First-principles data

formula; space group; case; method; remark; surface energy [J/m²]; lab value
rhombohedral ordered In₀.₆Al₀.₄As₀.₈Sb₀.₂; R3m; (11-20)-oriented surface, 4.3 Å film; PBE+D3; doubtful: it includes the strain energy of another functional's geometry; 0.5; -
body-centered cubic Mo; -; (110)-oriented surface, 19.8 Å film; DFT-PBEsol; doubtful: it includes the strain energy of another functional's geometry; 3.2; Mo (bcc, Im-3m): mean surface energy 2.2 J/m²
rhombohedral Ta₃Zr₂; R-3m; (0001)-oriented surface, 9.8 Å film; RPBE; doubtful: it includes the strain energy of another functional's geometry; 1.6; -
orthorhombic CoCuFe₂; Pmmm; (110)-oriented surface, 4.0 Å film; EAM (force field); -; 1.5; -
cubic AgAl₃; Pm-3m; (111)-oriented surface, 4.7 Å film; DFT-PBEsol; -; 0.8; -
θ-NTa; -; (11-20)-oriented surface, 5.9 Å film; DFT (r2SCAN); -; 3.4; -
hexagonal AuS; P6₃mc; (10-10)-oriented surface, 6.6 Å film; DFT (LDA); doubtful: it includes the strain energy of another functional's geometry; 0.4; -
Ga2SbBi; R3m; (11-20) surface, 6.7 Å film; DFT-PBE; -; 0.4; -
dhcp Al; -; (0001)-oriented surface, 11.7 Å film; MACE-MPA-0 (machine-learned potential); -; 0.7; Al (Fm-3m): mean surface energy 1.1 J/m² (300 K, approximate)
orthorhombic CN₂Nb₂Ta; Imm2; (010)-oriented surface, 6.6 Å film; DFT (r2SCAN); -; 1.7; -
zinc blende CoN; -; (110)-oriented surface, 9.0 Å film; PET-OMat-S (machine-learned potential); -; 1.1; -
orthorhombic ordered Hf₀.₅Zr₀.₅O₂; Cmmm; (100)-oriented surface, 10.4 Å film; rev-vdW-DF2; -; 1.4; -
Ga2PAs; P3m1; (11-20) surface, 7.9 Å film; DFT (r2SCAN); doubtful: it includes the strain energy of another functional's geometry; 0.7; -
LaCuOS; P-6m2; (11-20) surface, 4.0 Å film; PBE+U+D3; -; 0.6; -
B1 CGe; -; (001)-oriented surface, 4.3 Å film; DFT-PBEsol; -; 1.0; -
cubic Si₂Sr; -; (001)-oriented surface, 4.9 Å film; DFT (LDA); doubtful: it includes the strain energy of another functional's geometry; 1.0; -
rhombohedral AlLa₂O₆Sc; R-3; (11-20)-oriented surface, 5.6 Å film; DFT-PBEsol; -; 1.1; -
trigonal ordered Ga₀.₅Al₀.₅As₀.₅Sb₀.₅; P3m1; (11-20)-oriented surface, 4.2 Å film; PBE+D3(BJ); -; 0.6; -
trigonal AuPdSn₂; P-3m1; (11-20)-oriented surface, 8.4 Å film; DFT-PBE; -; 0.8; -
chalcopyrite GaLiTe₂; I-42d; (110)-oriented surface, 9.1 Å film; DFT-PBE; -; 0.3; -
orthorhombic ordered AlSe₀.₅S₀.₅; Pmn2₁; (100)-oriented surface, 7.5 Å film; DFT (LDA); doubtful: it includes the strain energy of another functional's geometry; 0.7; -
hcp Ag; P6₃/mmc; (0001)-oriented surface, 7.3 Å film; DFT-PBE; -; 0.8; Ag (Fm-3m): mean surface energy 1.14 J/m²
orthorhombic B₄Fe₂Mo; Immm; (001)-oriented surface, 6.3 Å film; DFT (r2SCAN); doubtful: it includes the strain energy of another functional's geometry; 2.1; -
trigonal CuMgSb₂Sr; P3m1; (11-20)-oriented surface, 8.9 Å film; PET-OMAD-S (machine-learned potential); -; 0.5; -